## wurtzite GaN (P63mc), Fe on Ga's site next to Li on Ga's site, charge +1, spin 3, about Cs symmetry, nucleus: N with 3 Ga at 1.95 to 1.96 Å and 1 Li at 2.20 Å, 3.85 Å from the atom with the most spin, mean of 2 alike
r2SCAN on HSE06 geometries results
remark: may be spin-contaminated
quadrupolar coupling constant C_Q for nitrogen-14: 3.31 MHz
net unpaired spin inside the atomic Voronoi polyhedron: 0.652 electrons